Calculated properties

Calculations on the reaction MoCp2* + O* → Mo(Cp)* + cyclo[CH(O)CHCHCHCH]* on Mo(111) with harmonic transition-state theory on r²SCAN+rVV10//rev-vdW-DF2 (remark: the same calculation in rev-vdW-DF2 missed its lab check on barriers; an adsorbate's ring lies on the surface, and has nearly left its metal; only an estimate, as no saddle converged) yield a log₁₀(k1/s⁻¹), forward step, per site with θ = 1 for each adsorbed reactant, T = 200 °C of -11.2, a log₁₀(k1/s⁻¹), forward step, per site with θ = 1 for each adsorbed reactant, T = 300 °C of -7.0 and a log₁₀(k1/s⁻¹), forward step, per site with θ = 1 for each adsorbed reactant, T = 400 °C of -4.1.